Simulation summary

compound, space group, theory, result, experimental value
molybdenum cobalt boride (Mo2CoB2), No. 71, r2SCAN, shear modulus μ 211 GPa; Young's modulus E 521 GPa, -
kesterite Ag2ZnGeS4, No. 82, r2SCAN+rVV10, shear modulus μ 16 GPa; Young's modulus E 45 GPa, -
hafnium cobalt arsenide (HfCoAs), No. 62, PBEsol, shear modulus μ 104 GPa; Young's modulus E 266 GPa, -
lithium copper zirconium selenide (Li2Cu2ZrSe4), No. 12, r2SCAN+rVV10, shear modulus μ 20 GPa; Young's modulus E 52 GPa, -
layered antiperovskite Li7O2Br3, I4/mmm, r2SCAN, shear modulus μ 28 GPa; Young's modulus E 68 GPa, -
LiNi3Ga4 intermetallic, No. 229, r2SCAN, shear modulus μ 53 GPa; Young's modulus E 141 GPa, -
rubidium cerium telluride (RbCeTe2), No. 166, r2SCAN, shear modulus μ 16 GPa; Young's modulus E 39 GPa, -
ScZrNi2Sn2 intermetallic, No. 160, r2SCAN+rVV10, shear modulus μ 60 GPa; Young's modulus E 155 GPa, -
Ba2Pd3 intermetallic, No. 64, r2SCAN, shear modulus μ 18 GPa; Young's modulus E 49 GPa, -
La3In2 intermetallic, No. 71, r2SCAN, shear modulus μ 21 GPa; Young's modulus E 55 GPa, -
scandium aluminum nitride (ScAl3N4), No. 8, r2SCAN+rVV10, shear modulus μ 89 GPa; Young's modulus E 230 GPa, -
indium gallium telluride (InGaTe), No. 156, r2SCAN+rVV10, shear modulus μ 21 GPa; Young's modulus E 53 GPa, -
indium hafnium sulfide (In2HfS3), No. 11, r2SCAN+rVV10, shear modulus μ 14 GPa, -
scandium indium sulfide (Sc4InS6), No. 63, r2SCAN+rVV10, shear modulus μ 38 GPa; Young's modulus E 91 GPa, -
Rh2CdGe, P4/mmm, r2SCAN, shear modulus μ 64 GPa; Young's modulus E 171 GPa, -
L12 TiAl3, No. 221, r2SCAN, shear modulus μ 79 GPa; Young's modulus E 194 GPa, "TiAl3 (tI8, I4/mmm): shear modulus 93 GPa (polycrystal, average of single-crystal constants); TiAl3 (I4/mmm): Young's modulus 215 GPa"